Crystal, Space group, System, Method, "Distance from the Si atom to its nearest neighbour, Se (charge +4) [Å]", "Distance from the Si atom to its nearest neighbour, Se (charge +2) [Å]"
rhombohedral bismuth(III) selenide, R-3m, Si_{i} defect, HSE06, 2.25, 2.31